Calculated properties

Crystal	Space group	Functional	Volume [Å³/atom]
MnCrSbO6	P312	GGA-PBE	10.4